Computed values

[DFT (r2SCAN)] tetragonal Ba₂Zn₃GaSn₄ in P4̄m2: atomic volume = 26.0 Å³/atom